{"compound": "bare W(110)", "system": "ordered monolayer of the carboxylic acid C7H6O2 (R-COOH → RCOO* + ½ H2, R = phenyl), 4.04 molecules per nm², 2 per cell", "method": "rev-vdW-DF2", "remark": "this kind of calculation missed its lab check; such tilts were far too large", "mean chain tilt from the substrate normal [°]": 11}